[PBEsol ΔSCF on r2SCAN geometries] diamond cubic silicon, Al_Si–Na_i center, charge 0, atom: Na with 1 Al at 2.53 Å and 9 Si at 2.53 to 2.79 Å, part of the defect (remark: such values missed their lab check, which had only other elements; one k-point can split like atoms by about 0.3 eV): Na 1s binding energy minus that of interstitial sodium in charge state +1 = -0.46 eV